formula & system & theory & remark & q$_{Bader}$(molecule) [e] & longest molecular bond length [Å] & maximum displacement magnitude among the glass matrix atoms [Å] & strain energy stored in the glass [eV] \\
\hline
glassy SiO$_2$ & one CO2 molecule, at one cell's bottleneck, in a ring of 9 Si and 9 O atoms, centred 2.19 Å from the nearest atom of the undisturbed glass, closest contact C to O 2.53 Å, at the transition state & r2SCAN+rVV10 & a learned potential made the glass & -0.04 & 1.170 & 0.59 & 0.55 \\